{"formula": "C49 titanium disilicide", "sg": "Cmcm", "xc": "vdW-DF-cx", "density of states within about 0.2 eV of the Fermi energy [states/eV per atom]": 0.267}